Simulation summary

Compound & Space group & Case & Functional & Result & expt. \\
\hline
Li2As & Pnma & - & DFT-r2SCAN & energy of formation -0.66 eV per atom & - \\
tetragonal BaCdTe$_2$ & No. 140 & temperature: 300, doping: 20 & scattering in proportion to the density of states in r2SCAN & Seebeck coefficient with 10²⁰ electrons per cm³ at 300 K, with scattering in proportion to the density of states -94 μV/K; Seebeck coefficient with 10²⁰ holes per cm³ at 300 K, with scattering in proportion to the density of states 142 μV/K & - \\
trigonal AgTeSe & No. 164 & wavelength: 633, thickness: 10 & PBEsol, for the best-conducting or the mean polarisation & energy of the lowest plasmon for the best-conducting or the mean polarisation 16.60 eV & - \\
monoclinic TlSrPS$_4$ & No. 11 & - & r2SCAN+rVV10 & density 4.08 g/cm³; energy above competing phases 10 meV/atom; cohesive energy 3.97 eV/atom & - \\
orthorhombic lanthanum iodide & No. 63 & - & derived from a calculation of effective masses (r2SCAN on HSE06+D3's structure, without spin-orbit coupling) & electron mass in the lightest direction within the layers in r2SCAN 1.03 mₑ; ratio of the heaviest to the lightest electron mass within the layers in r2SCAN 1.1 & - \\
trigonal Bi$_3$SI$_7$ & No. 156 & - & DFT-HSE06 & theoretical least direct gap 2.73 eV & - \\
TaTc3C & Pm-3m & - & DFT-r2SCAN & density 12.03 g/cm³; energy above competing phases 134 meV/atom; states at Fermi level 0.66 per eV per atom & - \\
orthorhombic HfGeTe$_4$ & No. 36 & - & r2SCAN+rVV10 & theoretical least direct gap 0.56 eV & - \\
γ-MnO2 & C2/m & - & r2SCAN+U & net moment 0.33 μB per atom & - \\
cubic NaAg$_3$Br$_4$ & No. 221 & - & r2SCAN+rVV10 & mean electron mass 0.23 electron masses & - \\
KAc2SbTe5 & Pmm2 & - & r2SCAN+rVV10 & width of the hyperbolic range of photon energy 1.91 eV; chroma C* 26; lightness L* 69; redness a* 7; yellowness b* 25; least plasma energy over polarisations 0.04 eV & - \\
monoclinic K$_3$BP$_2$ & No. 15 & - & DFT-r2SCAN & density 1.81 g/cm³; energy above competing phases -103 meV/atom; cohesive energy 3.14 eV/atom & K3BP2 (monoclinic): density = 1.802 g/cm³ (single crystal, X-ray density) \\
cubic NaNiH$_3$ & No. 221 & - & DFT-r2SCAN & energy of formation -0.23 eV per atom & - \\
cubic LiBeSb & No. 216 & - & DFT-HSE06 & net moment 0.00 μB per atom & - \\
trigonal LaCuZnSbP & No. 156 & - & DFT-PBE & density 6.16 g/cm³; energy above competing phases 73 meV/atom; cohesive energy 3.63 eV/atom & - \\
tetragonal ZrTa$_2$Tc$_2$Os & No. 99 & - & DFT-r2SCAN & volume 16.5 Å³ per atom & - \\